| formula | case | method | minimum interatomic distance between Hf of the adsorbed molecule and H of the inhibitor layer [Å] | height of the precursor Hf atom above the topmost heavy atom of the undisturbed layer [Å] | net Bader charge on the adsorbed molecule [e] |
|---|---|---|---|---|---|
| bare W(110) | HfCl4 adsorbed on a full inhibitor layer of butylsilane (bound by SiH3(nBu) → SiC4H11* + ½ H2; 4.7 per nm²), 1.48 nm² cell | r²SCAN+rVV10 | 2.85 | 2.6 | 0.00 |
| clean Cu(111) | tetrakis(dimethylamido)hafnium adsorbed on a full inhibitor layer of isopropanol (bound by iPrOH → C3H7O* + ½ H2; 3.4 per nm²), less one molecule per cell,, 1.48 nm² cell | r²SCAN+rVV10 | 2.98 | 2.2 | -0.01 |